Simulation summary

r²SCAN run on ordered Na0.5Li0.5N3 [P-1, No. 2] finished: crystal density = 1.92 g/cm3, E_coh = 4.06 eV atom⁻¹
r²SCAN+U run on Na2MnF5 [C2/c] finished: crystal density = 3.06 g/cm3, formation energy ΔE_cp relative to the most competing phases = -8 meV/atom
r²SCAN+rVV10 run on SrLuCuCoO5 [P4mm, No. 99] finished: crystal density = 7.28 g/cm3, formation energy ΔE_cp relative to the most competing phases = 45 meV/atom, E_coh = 5.65 eV atom⁻¹
r²SCAN run on Zr-Mo-Ru compound ZrMoRu2 [Fm-3m, No. 225] finished: crystal density = 10.08 g/cm3, formation energy ΔE_cp relative to the most competing phases = 271 meV/atom, E_coh = 6.08 eV atom⁻¹, density of states at the Fermi level = 1.32 per eV per atom
PBE run on CsCl-type ErMg finished: crystal density = 5.96 g/cm3, formation energy ΔE_cp relative to the most competing phases = -8 meV/atom, density of states at the Fermi level = 1.36 per eV per atom
PBE run on DyNiO3 (dysprosium nickel oxide) [Pnma, No. 62] finished: crystal density = 8.31 g/cm3, formation energy ΔE_cp relative to the most competing phases = -20 meV/atom, density of states at the Fermi level = 0.17 per eV per atom
r²SCAN run on Ge3N4 [P-43m, No. 215] finished: crystal density = 5.57 g/cm3, formation energy ΔE_cp relative to the most competing phases = 184 meV/atom, E_coh = 4.38 eV atom⁻¹; vs observed: Ge3N4 (hexagonal): density 5.25 g/cm³ (powder, 298 K)
r²SCAN run on LiNpO4 (lithium neptunium oxide) [C2/m, No. 12], ISPIN = 1 finished: crystal density = 6.98 g/cm3, E_coh = 5.45 eV atom⁻¹